DFT results

formula & symmetry & method & modulus of rigidity (G) [GPa] & Young's modulus E [GPa] \\
\hline
Ba5La3Te8 & #166 & r2SCAN+rVV10 & 23 & 57 \\